First-principles data

HfO2 (Pca2_1), Zr–O complex (Zr_Hf–O_i), charge state 0, 3-fold coordinated O site, C1 symmetry
functional: r²SCAN
bond length r(O–O) in the defect center: 1.450 Å
total spin moment m_spin: 0 Bohr magnetons